First-principles data

PET-OMat-S+D3(BJ) (machine-learned potential) predicts that WS₂ (P6₃/mmc, hexagonal) (+2.4% biaxial strain in the (0001) plane) has a min. optical phonon freq. at Γ (imag. as negative) of 22.69 cm^-1.
GGA-PBEsol gives In₂NP (Pmc2₁, orthorhombic) (+2% uniaxial strain along [100], other dimensions held) a min. optical phonon freq. at Γ (imag. as negative) of 59.64 cm^-1.
GGA-PBE gives PbTiO₃ (Pm3̄m, cubic) (at 20 GPa) a min. optical phonon freq. at Γ (imag. as negative) of -75.83 cm^-1.
GGA-PBE predicts that Na₂SO₄-III has a min. optical phonon freq. at Γ (imag. as negative) of 41.40 cm^-1.
MACE-MPA-0 (machine-learned potential) predicts that hcp V (P6₃/mmc, hexagonal) has a min. optical phonon freq. at Γ (imag. as negative) of -99.20 cm^-1.
AM05 predicts that a sheet of B2PN (+1.5% biaxial strain in its plane) has a min. optical phonon freq. at Γ (imag. as negative) of 124.4 cm^-1.
GGA-PBEsol gives AuLiI₂ (R3m, rhombohedral) a min. optical phonon freq. at Γ (imag. as negative) of 17.58 cm^-1.
GGA-PBE gives Ce₂ZrO₆ (I4/mmm, tetragonal) a min. optical phonon freq. at Γ (imag. as negative) of 28.42 cm^-1, an ε∞ (isotropic average) of 7.296 and a directionally averaged long-wavelength refractive index of 2.701.
PET-MAD-S 1.6 (machine-learned potential) gives AgInTe₂ (R3m, rhombohedral) a min. optical phonon freq. at Γ (imag. as negative) of 26.94 cm^-1.
GGA-PBEsol gives ordered CdS₀.₆Se₀.₄ (R3m, rhombohedral) (+2% biaxial strain in the (0001) plane) a min. optical phonon freq. at Γ (imag. as negative) of 25.95 cm^-1.
GGA-PBE predicts that CdCO₃ (R3̄c, rhombohedral) (on the lattice of MgCO3) has a min. optical phonon freq. at Γ (imag. as negative) of -131.8 cm^-1.
MACE-MPA-0 (machine-learned potential) gives antiperovskite CdCNi₃ (Pm3̄m, cubic) a min. optical phonon freq. at Γ (imag. as negative) of 113.9 cm^-1.